Ba4O12SnZr3 [#123], v_O^{×} (site 2 of 5), pure-element reservoirs, 40-atom supercell by DFT (LDA) (remark: doubtful: it includes the strain energy of another functional's geometry) => defect formation energy 7.20 eV
Pb3S2Se [#164], Pb_Se^{×}, pure-element reservoirs, 36-atom supercell by SevenNet-0 (machine-learned potential) => defect formation energy 1.83 eV
Al2As2GaP [#156], v_Ga^{×}, pure-element reservoirs, 24-atom supercell by rev-vdW-DF2 (remark: doubtful: it includes the strain energy of another functional's geometry) => defect formation energy 3.31 eV
NbSi3C4 [R3m], neutral C vacancy (site 2 of 4), 32-atom cell, from the pure elements by DFT-PBEsol => defect formation energy 0.76 eV